crystal, space group, case, functional, remark, result
LiNbOsPb, F-43m, -, r²SCAN, -, volume 17 Å³/atom
Ga3Al2N3P2, "R3m, rhombohedral", -, LDA, doubtful: it includes the strain energy of another functional's geometry, formation energy per atom -0.6 eV/atom
NaAlH4, "Cmcm, orthorhombic", lattice fixed to that of NaGaH4, GGA-PBEsol, -, lowest zone-centre optic mode frequency (negative when imaginary) 39.12 cm-1; direction-averaged optical dielectric constant 3.026; static refractive index n(0) averaged over directions 1.740
TiMoGe2Si2, "Amm2, orthorhombic", -, GGA-PBEsol, -, formation energy per atom -0.4 eV/atom
SrGaB2S2O4, "P-1, triclinic", -, GGA-PBEsol, -, transverse sound velocity v_t of the polycrystalline aggregate 3.308 km s⁻¹; Debye temperature from elastic wave velocities 460.4 K
HfZrPtTe5S, "Cm, monoclinic", -, r2SCAN+rVV10, -, volume 28 Å³/atom
CsRb2MnO4, "I-4, tetragonal", -, HISS, -, electron effective mass m* 1.14 m_0
CsCl-type RhIn, Pm-3m, -3% biaxial strain in the (001) plane, HSE03, -, electronic DOS in a window of about ±0.2 eV centered on the Fermi energy 0.260 states/eV per atom; ⟨v_F⟩ 8.513 10⁵ m/s; average in-plane stress (σ_xx + σ_yy)/2 (tensile > 0) -1.311 GPa